Task: estimate the r2SCAN on HSE06 geometries result for a vacancy of Ga next to interstitial H in wurtzite GaN in P63mc (charge -1, spin 1/2, about C1 symmetry, nucleus: Ga with 4 N at 1.92 to 1.95 Å, 1.94 Å from the atom with the most spin) (remark: the isotropic part lacks core polarization; in a test radical the isotropic part was over 25% off the all-electron value).
Answer: A_iso(⁶⁹Ga) -97.0 MHz and b(⁶⁹Ga) (axial hf term, A∥ = a + 2b) 3.15 MHz

Task: estimate the r2SCAN on HSE06 geometries result for a vacancy–H defect pair (V_As–H_i) in cubic GaAs (charge -1, spin 1/2, about C1 symmetry, nucleus: Ga with 4 As at 2.45 to 2.46 Å, 4.13 Å from the atom with the most spin) (remark: this charge is never the stable one; the isotropic part lacks core polarization; in a test radical the isotropic part was over 25% off the all-electron value).
Answer: A_iso(⁶⁹Ga) 139 MHz and b(⁶⁹Ga) (axial hf term, A∥ = a + 2b) 7.02 MHz

Task: estimate the DFT-HSE06 result for N replacing O in monoclinic Ga2O3 (charge 0, spin 1/2, on the O site with 3 Ga at a mean 1.87 Å, about Cs symmetry, nucleus: Ga with 5 O at 1.95 to 2.11 Å and 1 N at 1.96 Å, 1.96 Å from the atom with the most spin) (remark: the isotropic part lacks core polarization).
Answer: A_iso(⁶⁹Ga) -111 MHz and b(⁶⁹Ga) (axial hf term, A∥ = a + 2b) 1.99 MHz

Task: estimate the PBEsol on HSE06 geometries result for Al on Ga's site next to Zn on Ga's site in InGaZnO4 in P2/m (Ga and Zn ordered in rows, charge 0, spin 1/2, about Cs symmetry, nucleus: Ga with 5 O at 1.88 to 2.19 Å, 4.06 Å from the atom with the most spin, mean of 2 alike) (remark: the isotropic part lacks core polarization).
Answer: A_iso(⁶⁹Ga) -5.33 MHz and b(⁶⁹Ga) (axial hf term, A∥ = a + 2b) 0.19 MHz